Simulation summary

Ba3MgNb2O9 in P-3m1
functional: r2SCAN+rVV10
static relative permittivity: 35.0
experimental value: static permittivity = 31 (ceramic, at microwave frequency)